Calculated properties

Q: What does r2SCAN+rVV10 give for the reaction SbH3(g) → SbH2* + H* (dissociative adsorption) at the two atoms of one dimer (bare Ge and bare Ge) on bare Si(001)-2×1 surface (2.36 nm² cell) (remark: this method missed its lab check on barriers; a barrierless path may exist)?
A: The activation barrier (from the adsorbed state) is 0.66 eV, the transition-state energy (relative to the separated reactants) is -0.27 eV and the reverse barrier is 1.80 eV.

Task: estimate the rev-vdW-DF2//r2SCAN+rVV10 result for the etch step (*Si)(*SiH)2SiH + CF3(g) → (*Si)(*SiH)2Si• + CHF3(g) (CF3• taking H) on H-covered Si(110) with one adatom bound to each topmost Si (1.25 nm² cell) (remark: r2SCAN+rVV10 missed its lab check on barriers; semilocal DFT tends to lower or remove radicals' barriers).
Answer: activation barrier (from the adsorbed state) -0.02 eV, transition-state energy (relative to the separated reactants) -0.19 eV, reverse barrier (from the adsorbed products) 1.19 eV and overall barrier (largest rise from any state to a later one, desorption included) 0.16 eV

Task: estimate the r2SCAN+rVV10 result for the reaction O-H* + MoOCl4 → O-MoOCl3* + HCl at a full inhibitor layer of bis(dimethylamino)dimethylsilane (bound by SiMe2(NMe2)2 + H* → SiC4H12N* + C2H7N; 2.1 per nm²) on amorphous SiO2 with 4.1 OH per 100 Å² of surface (1.45 nm² cell) (remark: not checked against measurements; one patch of a glass that a learned potential made; the adsorbed precursor is ionized, so this holds only at about one per cell; the slab has a lower form).
Answer: activation barrier (from the adsorbed state) 1.15 eV

Q: What does HSE06-D3(BJ)//r2SCAN+rVV10 give for the reaction N-Hf(NEtMe)3* + N2H4 → N-Hf(NEtMe)2(NHNH2)* + HNEtMe (co-reactant's ligand exchange; following N-H* + Hf(NEtMe)4 → N-Hf(NEtMe)3* + HNEtMe; the grafted Hf is bonded to one NH and one NH2 of the surface) on β-Si3N4(0001) surface with 6.0 NH2/nm² and 6.0 NH/nm² (1.50 nm² cell) (remark: r2SCAN+rVV10 missed its lab check on barriers; a higher saddle may lie on the way)?
A: The activation barrier (from the adsorbed state) is 1.10 eV, the transition-state energy (relative to the separated reactants) is 0.30 eV and the reverse barrier (from the adsorbed products) is 0.60 eV.